Calculated properties

Formula	Symmetry	System	Functional	Result
Y6Ni23	Fm-3m	species: H2	r²SCAN	negative of the reaction energy for H2 uptake 1.45 eV per molecule; H2 mass uptake (step 1) 0.15 %
La2Pd	C2/m	species: H2 N2 O2	r²SCAN	negative of the reaction energy for H2 uptake 2.14 eV per molecule; H2 mass uptake (step 1) 0.52 %; negative of the reaction energy for N2 uptake 6.05 eV per molecule; N2 mass uptake (step 1) 1.8 %; negative of the reaction energy for O2 uptake 12.18 eV per molecule; O2 mass uptake (step 1) 6.2 %